Relaxed structures from a DFT study of these cases:
- a layer of atomic H on the Sc-terminated ScSi(010) surface; axes c < a < b, 10.3 H atoms/nm²
- subsurface interstitial H under the Sc-terminated ScSi(010) surface; axes c < a < b
- inward diffusion of H at the Sc-terminated ScSi(010) surface; axes c < a < b
- outward diffusion of H at the Sc-terminated ScSi(010) surface; axes c < a < b
- the transition state for diffusion of H into the Sc-terminated ScSi(010) surface; axes c < a < b

They can include metastable forms, forms that only their symmetry keeps from distorting, and reference structures, such as a clean host or a free molecule. Many lattices were held, and may come from another functional. Learned potentials proposed many of the starting structures, and made any amorphous part.

A slab (6 H, 24 Sc and 24 Si atoms), relaxed in rev-vdW-DF2 with the first 16 atoms held:
54
Lattice="7.9506 0 0 -3.9753 7.3165 0 0 0 26.1" pbc="T T F"
Sc 1.988 2.744 5.5
Sc 5.963 2.744 5.5
Sc -1.988 6.402 5.5
Sc 1.988 6.402 5.5
Si 0 0.915 6.062
Si 3.975 0.915 6.062
Si 0 4.573 6.062
Si 3.975 4.573 6.062
Si 0 2.744 7.682
Si 3.975 2.744 7.682
Si 0 6.402 7.682
Si 3.975 6.402 7.682
Sc 1.988 0.915 8.244
Sc 5.963 0.915 8.244
Sc -1.988 4.573 8.244
Sc 1.988 4.573 8.244
Sc -0.002 2.743 10.439
Sc 3.973 2.743 10.439
Sc -0.002 6.402 10.422
Sc 3.973 6.402 10.422
Si 1.986 0.919 10.997
Si 5.961 0.919 10.997
Si -1.99 4.568 10.997
Si 1.985 4.568 10.997
Si 1.985 2.743 12.636
Si 5.96 2.743 12.636
Si -1.99 6.401 12.607
Si 1.985 6.401 12.607
Sc -0.003 0.903 13.157
Sc 3.973 0.903 13.157
Sc -0.003 4.584 13.157
Sc 3.973 4.584 13.157
Sc 1.984 2.745 15.434
Sc 5.959 2.745 15.434
Sc -1.991 6.403 15.356
Sc 1.984 6.403 15.356
Si -0.004 0.873 15.868
Si 3.972 0.873 15.868
Si -0.004 4.618 15.868
Si 3.972 4.618 15.868
Si -0.004 2.745 17.403
Si 3.971 2.745 17.403
Si -0.003 6.404 17.578
Si 3.972 6.404 17.578
Sc 1.984 1.049 18.156
Sc 5.959 1.049 18.156
Sc -1.992 4.442 18.156
Sc 1.984 4.442 18.156
H -0.004 1.537 18.641
H 3.971 1.536 18.641
H -0.004 3.954 18.641
H 3.971 3.954 18.641
H 1.986 2.745 19.314
H 5.962 2.745 19.314

A slab (6 H, 24 Sc and 24 Si atoms), relaxed in rev-vdW-DF2 with the first 16 atoms held:
54
Lattice="7.9506 0 0 -3.9753 7.3165 0 0 0 26.1" pbc="T T F"
Sc 1.988 2.744 5.5
Sc 5.963 2.744 5.5
Sc -1.988 6.402 5.5
Sc 1.988 6.402 5.5
Si 0 0.915 6.062
Si 3.975 0.915 6.062
Si 0 4.573 6.062
Si 3.975 4.573 6.062
Si 0 2.744 7.682
Si 3.975 2.744 7.682
Si 0 6.402 7.682
Si 3.975 6.402 7.682
Sc 1.988 0.915 8.244
Sc 5.963 0.915 8.244
Sc -1.988 4.573 8.244
Sc 1.988 4.573 8.244
Sc -0.003 2.744 10.42
Sc 3.976 2.744 10.42
Sc -0.003 6.403 10.438
Sc 3.975 6.403 10.438
Si 1.986 0.906 10.995
Si 5.962 0.909 11.001
Si -1.99 4.58 11.003
Si 1.986 4.583 10.994
Si 1.985 2.744 12.578
Si 5.961 2.745 12.606
Si 1.986 6.403 12.643
Si -1.989 6.403 12.654
Sc -0.003 0.919 13.16
Sc 3.974 0.919 13.16
Sc 0 4.571 13.157
Sc 3.971 4.571 13.157
Sc 1.984 2.727 15.285
Sc 5.959 2.762 15.357
Sc -1.991 6.377 15.503
Sc 1.984 6.438 15.462
Si 0.003 0.939 15.876
Si 3.964 0.939 15.875
Si 0.028 4.553 15.864
Si 3.94 4.553 15.864
Si 0.076 2.743 17.466
Si 3.893 2.743 17.466
Si 0.054 6.406 17.504
Si 3.914 6.405 17.504
Sc 1.984 4.559 18.028
Sc 1.983 0.748 18.199
Sc 5.96 1.119 18.167
Sc -1.991 4.548 18.257
H -0.059 0.293 18.731
H 4.027 0.292 18.731
H 0.122 5.216 18.728
H 3.846 5.215 18.728
H 5.961 2.788 19.406
H -1.991 6.346 19.357

A slab (6 H, 24 Sc and 24 Si atoms), relaxed in rev-vdW-DF2 with the first 16 atoms held:
54
Lattice="7.9506 0 0 -3.9753 7.3165 0 0 0 26.1" pbc="T T F"
Sc 1.988 2.744 5.5
Sc 5.963 2.744 5.5
Sc -1.988 6.402 5.5
Sc 1.988 6.402 5.5
Si 0 0.915 6.062
Si 3.975 0.915 6.062
Si 0 4.573 6.062
Si 3.975 4.573 6.062
Si 0 2.744 7.682
Si 3.975 2.744 7.682
Si 0 6.402 7.682
Si 3.975 6.402 7.682
Sc 1.988 0.915 8.244
Sc 5.963 0.915 8.244
Sc -1.988 4.573 8.244
Sc 1.988 4.573 8.244
Sc -0.003 2.745 10.43
Sc 3.974 2.746 10.434
Sc -0.001 6.4 10.426
Sc 3.972 6.399 10.425
Si 1.985 0.916 10.995
Si 5.962 0.915 11
Si -1.991 4.568 11.002
Si 1.985 4.576 11.002
Si 1.986 2.748 12.619
Si 5.961 2.744 12.626
Si -1.992 6.396 12.615
Si 1.988 6.401 12.624
Sc 0.001 0.914 13.147
Sc 3.97 0.906 13.14
Sc 0 4.58 13.168
Sc 3.974 4.577 13.177
Sc 5.989 2.721 15.4
Sc 1.954 2.767 15.381
Sc -1.996 6.361 15.376
Sc 1.984 6.413 15.396
Si 0.071 0.874 15.847
Si 3.86 0.884 15.869
Si 0 4.628 15.893
Si 3.968 4.58 15.94
H 5.687 0.909 16.187
Si 3.959 2.68 17.425
Si 0.003 2.759 17.423
Si -0.018 6.425 17.636
Si 3.975 6.42 17.567
Sc 1.96 1.032 18.128
Sc 5.997 1.028 18.152
Sc -2.058 4.407 18.219
Sc 2.054 4.402 18.231
H 0.007 1.565 18.654
H -0.006 3.966 18.658
H 3.976 4.598 18.983
H 2.008 2.684 19.336
H 5.935 2.692 19.331

A slab (6 H, 24 Sc and 24 Si atoms), relaxed in rev-vdW-DF2 with the first 16 atoms held:
54
Lattice="7.9506 0 0 -3.9753 7.3165 0 0 0 26.1" pbc="T T F"
Sc 1.988 2.744 5.5
Sc 5.963 2.744 5.5
Sc -1.988 6.402 5.5
Sc 1.988 6.402 5.5
Si 0 0.915 6.062
Si 3.975 0.915 6.062
Si 0 4.573 6.062
Si 3.975 4.573 6.062
Si 0 2.744 7.682
Si 3.975 2.744 7.682
Si 0 6.402 7.682
Si 3.975 6.402 7.682
Sc 1.988 0.915 8.244
Sc 5.963 0.915 8.244
Sc -1.988 4.573 8.244
Sc 1.988 4.573 8.244
Sc -0.001 2.744 10.432
Sc 3.974 2.744 10.435
Sc -0.001 6.4 10.429
Sc 3.974 6.396 10.427
Si 1.985 0.913 10.996
Si 5.963 0.914 10.997
Si -1.991 4.57 11.002
Si 1.988 4.571 11.001
Si 1.985 2.742 12.617
Si 5.961 2.742 12.622
Si -1.995 6.399 12.617
Si 1.99 6.4 12.618
Sc -0.002 0.91 13.144
Sc 3.973 0.905 13.153
Sc -0.002 4.585 13.168
Sc 3.972 4.567 13.193
Sc 1.951 2.754 15.381
Sc 5.997 2.752 15.392
Sc -1.993 6.393 15.385
Sc 1.992 6.392 15.389
Si -0.002 0.874 15.845
Si 3.972 0.885 15.884
Si -0.007 4.646 15.871
Si 3.973 4.569 15.962
Si 4.029 2.661 17.435
Si -0.127 2.784 17.42
H 1.565 2.776 17.364
Si 3.989 6.432 17.549
Si 0.01 6.428 17.622
Sc 1.99 1.013 18.134
Sc 5.989 1.004 18.147
Sc -2.1 4.428 18.29
Sc 2.153 4.427 18.298
H 0.021 1.596 18.613
H 0.026 3.941 18.638
H 3.995 4.584 19.183
H 2.039 2.655 19.366
H 5.964 2.661 19.352

A slab (6 H, 24 Sc and 24 Si atoms), relaxed in rev-vdW-DF2 with the first 16 atoms held:
54
Lattice="7.9506 0 0 -3.9753 7.3165 0 0 0 26.1" pbc="T T F"
Sc 1.988 2.744 5.5
Sc 5.963 2.744 5.5
Sc -1.988 6.402 5.5
Sc 1.988 6.402 5.5
Si 0 0.915 6.062
Si 3.975 0.915 6.062
Si 0 4.573 6.062
Si 3.975 4.573 6.062
Si 0 2.744 7.682
Si 3.975 2.744 7.682
Si 0 6.402 7.682
Si 3.975 6.402 7.682
Sc 1.988 0.915 8.244
Sc 5.963 0.915 8.244
Sc -1.988 4.573 8.244
Sc 1.988 4.573 8.244
Sc -0.001 2.745 10.432
Sc 3.973 2.745 10.435
Sc -0.002 6.401 10.43
Sc 3.974 6.397 10.427
Si 1.985 0.915 10.997
Si 5.963 0.913 10.993
Si -1.991 4.574 11
Si 1.987 4.572 11.002
Si 1.987 2.743 12.622
Si 5.959 2.744 12.61
Si -1.995 6.401 12.62
Si 1.99 6.4 12.619
Sc -0.004 0.916 13.15
Sc 3.973 0.904 13.149
Sc -0.004 4.583 13.176
Sc 3.973 4.572 13.185
Sc 1.963 2.748 15.39
Sc 6.001 2.75 15.366
Sc -1.998 6.396 15.39
Sc 1.987 6.392 15.389
Si -0.008 0.881 15.857
Si 3.967 0.873 15.879
Si -0.008 4.63 15.886
Si 3.967 4.585 15.945
H 5.619 2.741 17.305
Si 3.879 2.66 17.443
Si 0.063 2.768 17.416
Si -0.003 6.424 17.628
Si 3.968 6.429 17.562
Sc 5.978 1.018 18.134
Sc 1.961 1.004 18.154
Sc -2.082 4.436 18.252
Sc 2.076 4.435 18.264
H -0.007 1.584 18.627
H -0.013 3.934 18.645
H 3.981 4.627 19.087
H 2.017 2.676 19.349
H 5.938 2.679 19.345

A slab (6 H, 24 Sc and 24 Si atoms), relaxed in rev-vdW-DF2 with the first 16 atoms held:
54
Lattice="7.9506 0 0 -3.9753 7.3165 0 0 0 26.1" pbc="T T F"
Sc 1.988 2.744 5.5
Sc 5.963 2.744 5.5
Sc -1.988 6.402 5.5
Sc 1.988 6.402 5.5
Si 0 0.915 6.062
Si 3.975 0.915 6.062
Si 0 4.573 6.062
Si 3.975 4.573 6.062
Si 0 2.744 7.682
Si 3.975 2.744 7.682
Si 0 6.402 7.682
Si 3.975 6.402 7.682
Sc 1.988 0.915 8.244
Sc 5.963 0.915 8.244
Sc -1.988 4.573 8.244
Sc 1.988 4.573 8.244
Sc -0.002 2.743 10.419
Sc 3.974 2.742 10.442
Sc -0.002 6.402 10.434
Sc 3.974 6.39 10.43
Si 1.981 0.902 10.993
Si 5.966 0.902 10.992
Si -1.988 4.578 10.999
Si 1.984 4.578 10.999
Si 1.949 2.74 12.579
Si 5.997 2.74 12.579
Si -1.996 6.398 12.63
Si 1.992 6.398 12.63
Sc -0.002 0.912 13.158
Sc 3.973 0.95 13.181
Sc 3.973 4.522 13.218
Sc -0.002 4.581 13.187
H 3.972 2.691 14.374
Sc 2.009 2.748 15.368
Sc 5.935 2.748 15.368
Sc -1.998 6.392 15.397
Sc 1.992 6.392 15.396
Si -0.003 0.887 15.872
Si -0.003 4.622 15.895
Si 3.972 0.822 15.97
Si 3.973 4.617 16.018
Si 3.972 2.675 17.436
Si -0.003 2.771 17.417
Si 3.972 6.441 17.61
Si -0.003 6.409 17.673
Sc 1.947 1.033 18.148
Sc 5.997 1.034 18.148
Sc -2.067 4.4 18.269
Sc 2.061 4.399 18.269
H -0.003 1.566 18.635
H -0.004 3.962 18.672
H 3.972 4.598 19.073
H 1.983 2.669 19.364
H 5.958 2.669 19.364

A slab (6 H, 24 Sc and 24 Si atoms), relaxed in rev-vdW-DF2 with the first 16 atoms held:
54
Lattice="7.9506 0 0 -3.9753 7.3165 0 0 0 26.1" pbc="T T F"
Sc 1.988 2.744 5.5
Sc 5.963 2.744 5.5
Sc -1.988 6.402 5.5
Sc 1.988 6.402 5.5
Si 0 0.915 6.062
Si 3.975 0.915 6.062
Si 0 4.573 6.062
Si 3.975 4.573 6.062
Si 0 2.744 7.682
Si 3.975 2.744 7.682
Si 0 6.402 7.682
Si 3.975 6.402 7.682
Sc 1.988 0.915 8.244
Sc 5.963 0.915 8.244
Sc -1.988 4.573 8.244
Sc 1.988 4.573 8.244
Sc -0.003 2.746 10.43
Sc 3.975 2.744 10.435
Sc -0.002 6.397 10.426
Sc 3.975 6.393 10.425
Si 1.984 0.892 10.98
Si 5.963 0.932 10.979
Si -1.99 4.569 11.006
Si 1.987 4.571 11.013
Si 1.984 2.69 12.572
Si 5.96 2.753 12.631
Si -1.995 6.388 12.627
Si 1.99 6.447 12.57
Sc -0.004 0.912 13.158
Sc 3.974 0.903 13.156
Sc 0.039 4.582 13.216
Sc 3.931 4.567 13.227
H 1.978 4.568 14.2
Sc 1.956 2.797 15.385
Sc 5.988 2.75 15.401
Sc -2.001 6.406 15.388
Sc 1.993 6.352 15.373
Si -0.008 0.883 15.873
Si 3.975 0.885 15.891
Si -0.051 4.647 15.948
Si 4.01 4.583 15.991
Si 3.974 2.666 17.439
Si -0.005 2.766 17.437
Si 3.976 6.432 17.588
Si -0.008 6.455 17.645
Sc 1.959 1.045 18.142
Sc 5.985 1.035 18.143
Sc 2.051 4.415 18.235
Sc -2.056 4.412 18.257
H -0.002 1.567 18.644
H -0.001 3.966 18.685
H 3.971 4.577 19.011
H 1.999 2.69 19.342
H 5.942 2.679 19.351

A slab (6 H, 24 Sc and 24 Si atoms), relaxed in rev-vdW-DF2 with the first 16 atoms held:
54
Lattice="7.9506 0 0 -3.9753 7.3165 0 0 0 26.1" pbc="T T F"
Sc 1.988 2.744 5.5
Sc 5.963 2.744 5.5
Sc -1.988 6.402 5.5
Sc 1.988 6.402 5.5
Si 0 0.915 6.062
Si 3.975 0.915 6.062
Si 0 4.573 6.062
Si 3.975 4.573 6.062
Si 0 2.744 7.682
Si 3.975 2.744 7.682
Si 0 6.402 7.682
Si 3.975 6.402 7.682
Sc 1.988 0.915 8.244
Sc 5.963 0.915 8.244
Sc -1.988 4.573 8.244
Sc 1.988 4.573 8.244
Sc -0.002 2.748 10.437
Sc 3.973 2.748 10.42
Sc -0.002 6.398 10.434
Sc 3.973 6.405 10.434
Si 1.989 0.907 10.994
Si 5.958 0.907 10.994
Si -1.995 4.583 10.998
Si 1.991 4.583 10.998
Si 2.02 2.746 12.579
Si 5.925 2.747 12.579
Si -1.993 6.403 12.632
Si 1.989 6.404 12.632
Sc 3.973 0.915 13.158
Sc -0.002 0.966 13.178
Sc -0.002 4.536 13.205
Sc 3.973 4.565 13.201
H -0.004 2.731 14.339
Sc 1.893 2.752 15.374
Sc 6.05 2.753 15.374
Sc -1.998 6.398 15.4
Sc 1.991 6.399 15.4
Si -0.003 0.834 15.929
Si 3.971 0.894 15.897
Si 3.971 4.566 15.964
Si -0.004 4.683 15.964
Si 3.971 2.674 17.426
Si -0.004 2.771 17.445
Si 3.972 6.404 17.613
Si -0.004 6.459 17.658
Sc 1.962 1.04 18.148
Sc 5.98 1.04 18.148
Sc -2.07 4.399 18.258
Sc 2.062 4.4 18.259
H -0.004 1.553 18.642
H -0.004 3.983 18.686
H 3.971 4.598 19.046
H 2.012 2.674 19.362
H 5.929 2.674 19.362

A slab (6 H, 24 Sc and 24 Si atoms), relaxed in rev-vdW-DF2 with the first 16 atoms held:
54
Lattice="7.9506 0 0 -3.9753 7.3165 0 0 0 26.1" pbc="T T F"
Sc 1.988 2.744 5.5
Sc 5.963 2.744 5.5
Sc -1.988 6.402 5.5
Sc 1.988 6.402 5.5
Si 0 0.915 6.062
Si 3.975 0.915 6.062
Si 0 4.573 6.062
Si 3.975 4.573 6.062
Si 0 2.744 7.682
Si 3.975 2.744 7.682
Si 0 6.402 7.682
Si 3.975 6.402 7.682
Sc 1.988 0.915 8.244
Sc 5.963 0.915 8.244
Sc -1.988 4.573 8.244
Sc 1.988 4.573 8.244
Sc -0.001 2.746 10.431
Sc 3.972 2.745 10.435
Sc -0.003 6.406 10.426
Sc 3.974 6.402 10.425
Si 1.984 0.918 11.004
Si 5.963 0.916 11.005
Si -1.991 4.595 10.984
Si 1.986 4.553 10.985
Si 1.986 2.734 12.633
Si 5.961 2.798 12.571
Si -1.994 6.414 12.626
Si 1.989 6.354 12.568
Sc -0.045 0.914 13.191
Sc 4.016 0.908 13.191
Sc 0 4.586 13.182
Sc 3.972 4.572 13.194
H 5.962 0.92 14.173
Sc 1.961 2.746 15.403
Sc 5.988 2.696 15.38
Sc -1.993 6.389 15.388
Sc 1.991 6.445 15.364
Si 0.043 0.872 15.916
Si 3.936 0.87 15.949
Si 0.004 4.632 15.896
Si 3.973 4.576 15.944
Si 3.973 2.68 17.445
Si 0.001 2.771 17.434
Si -0.006 6.422 17.65
Si 3.98 6.406 17.589
Sc 5.989 1.029 18.137
Sc 1.96 1.034 18.16
Sc -2.053 4.403 18.235
Sc 2.049 4.415 18.235
H -0.002 1.568 18.652
H -0.003 3.967 18.673
H 3.974 4.541 18.981
H 2.004 2.692 19.349
H 5.944 2.678 19.34

A slab (6 H, 24 Sc and 24 Si atoms), relaxed in rev-vdW-DF2 with the first 16 atoms held:
54
Lattice="7.9506 0 0 -3.9753 7.3165 0 0 0 26.1" pbc="T T F"
Sc 1.988 2.744 5.5
Sc 5.963 2.744 5.5
Sc -1.988 6.402 5.5
Sc 1.988 6.402 5.5
Si 0 0.915 6.062
Si 3.975 0.915 6.062
Si 0 4.573 6.062
Si 3.975 4.573 6.062
Si 0 2.744 7.682
Si 3.975 2.744 7.682
Si 0 6.402 7.682
Si 3.975 6.402 7.682
Sc 1.988 0.915 8.244
Sc 5.963 0.915 8.244
Sc -1.988 4.573 8.244
Sc 1.988 4.573 8.244
Sc -0.002 2.748 10.433
Sc 3.973 2.745 10.437
Sc -0.001 6.404 10.426
Sc 3.973 6.398 10.425
Si 1.982 0.918 10.996
Si 5.964 0.917 10.997
Si -1.991 4.571 11
Si 1.987 4.572 11.002
Si 1.984 2.743 12.626
Si 5.959 2.746 12.626
Si -1.996 6.402 12.608
Si 1.99 6.402 12.616
Sc 3.972 0.906 13.143
Sc -0.003 0.913 13.153
Sc -0.004 4.587 13.168
Sc 3.97 4.571 13.193
Sc 5.993 2.749 15.402
Sc 1.96 2.758 15.404
Sc -1.995 6.397 15.356
Sc 1.994 6.395 15.373
Si 0 0.882 15.866
Si 3.967 0.89 15.866
Si -0.009 4.631 15.869
Si 3.976 4.584 15.954
Si 3.989 2.664 17.416
Si 0.009 2.79 17.421
Si 4.036 6.434 17.556
Si -0.155 6.452 17.643
H 1.493 6.37 17.807
Sc 6.006 1.039 18.142
Sc 1.953 1.068 18.162
Sc -2.078 4.376 18.284
Sc 2.123 4.363 18.291
H 0.001 1.604 18.644
H 0.01 3.986 18.665
H 3.994 4.523 19.117
H 5.959 2.643 19.38
H 2.024 2.675 19.408

A slab (6 H, 24 Sc and 24 Si atoms), relaxed in rev-vdW-DF2 with the first 16 atoms held:
54
Lattice="7.9506 0 0 -3.9753 7.3165 0 0 0 26.1" pbc="T T F"
Sc 1.988 2.744 5.5
Sc 5.963 2.744 5.5
Sc -1.988 6.402 5.5
Sc 1.988 6.402 5.5
Si 0 0.915 6.062
Si 3.975 0.915 6.062
Si 0 4.573 6.062
Si 3.975 4.573 6.062
Si 0 2.744 7.682
Si 3.975 2.744 7.682
Si 0 6.402 7.682
Si 3.975 6.402 7.682
Sc 1.988 0.915 8.244
Sc 5.963 0.915 8.244
Sc -1.988 4.573 8.244
Sc 1.988 4.573 8.244
Sc -0.001 2.746 10.432
Sc 3.974 2.744 10.437
Sc -0.003 6.402 10.426
Sc 3.974 6.396 10.425
Si 1.982 0.916 10.997
Si 5.964 0.916 10.996
Si -1.991 4.57 11.002
Si 1.987 4.569 11.001
Si 1.987 2.744 12.625
Si 5.962 2.742 12.626
Si -1.994 6.401 12.618
Si 1.992 6.4 12.609
Sc 3.974 0.905 13.143
Sc -0.002 0.911 13.154
Sc -0.001 4.585 13.167
Sc 3.975 4.569 13.194
Sc 1.949 2.748 15.401
Sc 5.983 2.76 15.404
Sc -1.999 6.394 15.379
Sc 1.985 6.396 15.358
Si -0.009 0.881 15.868
Si 3.977 0.892 15.862
Si 0.005 4.628 15.866
Si 3.966 4.584 15.955
Si 3.951 2.664 17.415
Si -0.02 2.789 17.422
Si 3.901 6.433 17.559
Si 0.14 6.45 17.637
H -1.522 6.371 17.746
Sc 1.932 1.037 18.141
Sc 5.986 1.067 18.162
Sc -2.138 4.363 18.294
Sc 2.068 4.373 18.286
H -0.014 1.603 18.644
H -0.021 3.984 18.664
H 3.944 4.52 19.126
H 1.984 2.64 19.381
H 5.912 2.673 19.409

A slab (6 H, 24 Sc and 24 Si atoms), relaxed in rev-vdW-DF2 with the first 16 atoms held:
54
Lattice="7.9506 0 0 -3.9753 7.3165 0 0 0 26.1" pbc="T T F"
Sc 1.988 2.744 5.5
Sc 5.963 2.744 5.5
Sc -1.988 6.402 5.5
Sc 1.988 6.402 5.5
Si 0 0.915 6.062
Si 3.975 0.915 6.062
Si 0 4.573 6.062
Si 3.975 4.573 6.062
Si 0 2.744 7.682
Si 3.975 2.744 7.682
Si 0 6.402 7.682
Si 3.975 6.402 7.682
Sc 1.988 0.915 8.244
Sc 5.963 0.915 8.244
Sc -1.988 4.573 8.244
Sc 1.988 4.573 8.244
Sc -0.002 2.746 10.433
Sc 3.974 2.744 10.435
Sc -0.004 6.401 10.428
Sc 3.975 6.397 10.428
Si 1.984 0.913 11
Si 5.963 0.917 10.994
Si -1.99 4.572 11.005
Si 1.987 4.569 10.999
Si 1.987 2.743 12.628
Si 5.959 2.745 12.629
Si -1.993 6.4 12.628
Si 1.989 6.4 12.603
Sc -0.004 0.92 13.147
Sc 3.975 0.913 13.141
Sc 0.001 4.575 13.167
Sc 3.97 4.563 13.178
Sc 1.989 6.403 15.348
Sc 1.955 2.724 15.42
Sc 5.984 2.779 15.422
Sc -2.003 6.402 15.415
Si -0.021 0.894 15.859
Si 3.991 0.898 15.873
Si 0.012 4.63 15.877
Si 3.949 4.568 15.925
Si 3.962 2.67 17.45
Si -0.007 2.776 17.459
Si 0.048 6.449 17.53
Si 3.906 6.423 17.483
Sc 5.971 1.069 18.16
Sc 2.034 4.408 18.235
Sc 1.963 0.878 18.269
Sc -2.06 4.606 18.336
H -0.032 1.566 18.653
H 0.019 3.989 18.684
H 3.933 4.53 18.959
H 2.007 2.663 19.334
H 5.925 2.756 19.318
H -2.034 6.425 19.413

A slab (6 H, 24 Sc and 24 Si atoms), relaxed in rev-vdW-DF2 with the first 16 atoms held:
54
Lattice="7.9506 0 0 -3.9753 7.3165 0 0 0 26.1" pbc="T T F"
Sc 1.988 2.744 5.5
Sc 5.963 2.744 5.5
Sc -1.988 6.402 5.5
Sc 1.988 6.402 5.5
Si 0 0.915 6.062
Si 3.975 0.915 6.062
Si 0 4.573 6.062
Si 3.975 4.573 6.062
Si 0 2.744 7.682
Si 3.975 2.744 7.682
Si 0 6.402 7.682
Si 3.975 6.402 7.682
Sc 1.988 0.915 8.244
Sc 5.963 0.915 8.244
Sc -1.988 4.573 8.244
Sc 1.988 4.573 8.244
Sc -0.003 2.746 10.43
Sc 3.975 2.745 10.435
Sc -0.001 6.406 10.426
Sc 3.973 6.403 10.424
Si 1.984 0.917 11.006
Si 5.963 0.918 11.004
Si -1.99 4.554 10.985
Si 1.987 4.595 10.984
Si 5.962 2.734 12.633
Si 1.984 2.799 12.572
Si -1.994 6.355 12.569
Si 1.99 6.414 12.627
Sc 0.041 0.915 13.191
Sc 3.931 0.908 13.19
Sc -0.004 4.588 13.183
Sc 3.974 4.572 13.194
H 1.981 0.922 14.174
Sc 1.959 2.698 15.38
Sc 5.984 2.748 15.403
Sc -1.997 6.446 15.365
Sc 1.989 6.391 15.389
Si -0.048 0.875 15.915
Si 4.01 0.871 15.949
Si -0.009 4.634 15.897
Si 3.973 4.578 15.944
Si 3.972 2.681 17.444
Si -0.007 2.772 17.434
Si 3.966 6.409 17.591
Si 0.001 6.425 17.65
Sc 1.955 1.032 18.137
Sc 5.985 1.037 18.161
Sc -2.053 4.416 18.233
Sc 2.045 4.405 18.233
H -0.004 1.568 18.653
H -0.003 3.971 18.676
H 3.97 4.545 18.972
H 2.001 2.682 19.34
H 5.937 2.695 19.348

A slab (6 H, 24 Sc and 24 Si atoms), relaxed in rev-vdW-DF2 with the first 16 atoms held:
54
Lattice="7.9506 0 0 -3.9753 7.3165 0 0 0 26.1" pbc="T T F"
Sc 1.988 2.744 5.5
Sc 5.963 2.744 5.5
Sc -1.988 6.402 5.5
Sc 1.988 6.402 5.5
Si 0 0.915 6.062
Si 3.975 0.915 6.062
Si 0 4.573 6.062
Si 3.975 4.573 6.062
Si 0 2.744 7.682
Si 3.975 2.744 7.682
Si 0 6.402 7.682
Si 3.975 6.402 7.682
Sc 1.988 0.915 8.244
Sc 5.963 0.915 8.244
Sc -1.988 4.573 8.244
Sc 1.988 4.573 8.244
Sc -0.001 2.747 10.43
Sc 3.973 2.748 10.434
Sc -0.003 6.402 10.426
Sc 3.974 6.4 10.425
Si 1.984 0.917 11
Si 5.962 0.917 10.996
Si -1.99 4.577 11.002
Si 1.987 4.57 11.002
Si 1.986 2.746 12.626
Si 5.959 2.749 12.619
Si -1.992 6.402 12.624
Si 1.987 6.398 12.616
Sc -0.006 0.915 13.147
Sc 3.975 0.907 13.141
Sc -0.004 4.581 13.169
Sc 3.972 4.579 13.178
Sc 1.956 2.724 15.4
Sc 5.99 2.767 15.381
Sc -1.991 6.413 15.395
Sc 1.991 6.362 15.375
Si -0.075 0.877 15.847
Si 4.083 0.883 15.869
Si -0.006 4.63 15.894
Si 3.977 4.581 15.94
H 2.264 0.912 16.187
Si 3.986 2.681 17.424
Si -0.009 2.761 17.423
Si 0.013 6.428 17.636
Si 3.97 6.422 17.567
Sc 5.985 1.032 18.128
Sc 1.949 1.03 18.153
Sc -2.057 4.404 18.232
Sc 2.051 4.41 18.218
H -0.012 1.565 18.654
H 0 3.969 18.66
H 3.969 4.587 18.977
H 2.009 2.695 19.33
H 5.938 2.685 19.335
